Calculated properties

CdIn6Sr2 in P-3m1, trigonal
functional: MACE-MPA-0 (machine-learned potential)
mean atomic volume: 28.8 Å^3/atom

CuHfInPd in F-43m, cubic
functional: LDA
DOS near EF (about ±0.2 eV): 0.370 states/eV per atom
average Fermi velocity: 5.143 10⁵ m/s

PbSnTe3Zn in I4mm, tetragonal
functional: r²SCAN
mean atomic volume: 30.9 Å^3/atom

As6LaY5 in C2/m, monoclinic, -2% biaxial strain in the (010) plane
functional: PET-MAD-S 1.6 (machine-learned potential)
energy relative to the unstrained structure: 10.10 meV/atom
mean in-plane stress σ∥ (positive = tensile): -3.326 GPa

W5Te8 in C2/m, -0.75% uniaxial strain along [001]
functional: PET-OMat-S (machine-learned potential)
energy relative to the unstrained structure: 0.417 meV/atom
σ (uniaxial, tension positive): -0.730 GPa

TiVSTe3 in P3m1, on the lattice of TiTaSTe3
functional: rVV10
mean nearest-neighbor separation: 2.660 Å
mean distance between the vanadium site and the 3 closest atoms: 2.390 Å

Pb2TaO4 in I4/mmm
functional: GGA-PBEsol
remark: without LO-TO splitting
highest phonon wavenumber at q = 0 (without LO–TO splitting): 582 1/cm

AgCu3Zn4 in P4/mmm, tetragonal
functional: HSE06
calculated band gap: 0.00 eV

Ga6NiSr in P4/mmm, tetragonal
functional: GGA-PBEsol
remark: without LO-TO splitting
highest phonon wavenumber at q = 0 (without LO–TO splitting): 251 1/cm

Ni9GaGe2 in P4/mmm
functional: r²SCAN
calculated band gap: 0.00 eV

C14H14Cl2N2O4Pt in C2/c, monoclinic
functional: DD-r²SCANH
calculated band gap: 4.95 eV

In5RhSc in P4/mmm, tetragonal
functional: GGA-PBEsol
heat of formation: -0.39 eV/atom